Simulation summary

V2Ru4GaSi (P42/mmc); HLE17; net magnetic moment: 0.21 μB/atom
Mn4GeS8 (F-43m, #216), (001) surface plane, 9.3 Å slab; HSE; net magnetic moment: 1.23 μB/atom